DFT results

Compound  Space group  Method  Remark  Formation energy [eV/atom]
BaSr2Cd  I4/mmm  HSE06  -  -0.2
orthorhombic Al5N4As  Imm2  r²SCAN+rVV10  -  -1.2
Pb4S3Se  I4/mmm  LDA  doubtful: it includes the strain energy of another functional's geometry  -0.6
HfPd2Si2  I4/mmm  LDA  -  -0.8